When VNi5 in C2/m is calculated with HSE06, the electronic density of states near the Fermi level (within about 0.2 eV) is 0.525 states/eV per atom.
When Al2 Au8 Y1 in C2/m is calculated with PBEsol (remark: without LO-TO splitting), the highest optical phonon frequency at Γ is 266 cm^-1.